Calculated properties

[PBEsol on r²SCAN geometries] GaSb (gallium antimonide) in #216, Tl_Ga at the (111) intrinsic stacking fault, in the q = 0 charge state (remark: not checked against measurements): E_seg at the site nearest the fault plane, negative for binding = -0.026 eV